Calculated properties

Bi7TiSb24S48 (Cm) by r2SCAN+rVV10 → E_form -0.4 eV/atom
clausthalite (PbSe) by r2SCAN+rVV10 → E_form -0.7 eV/atom [experiment: formation enthalpy = -102.9 kJ/mol (298 K)]
Sr24Ca7PdO32 (R3m, no. 160) by PBE0 → E_form -2.7 eV/atom
BaPbBi4Nb4O18 (Amm2, no. 38) by r2SCAN → E_form -2.3 eV/atom
La3V2N6 (I4/mmm, no. 139) by r2SCAN → E_form -1.5 eV/atom
Ag2PbSeS2 (Cmc2_1, no. 36) by r2SCAN+rVV10 → E_form -0.1 eV/atom
Ti2CuIn (I4/mmm, no. 139) by r2SCAN+rVV10 → E_form -0.2 eV/atom
Pr2LuBi3 (P-3m1, no. 164) by r2SCAN+rVV10 → E_form -1.1 eV/atom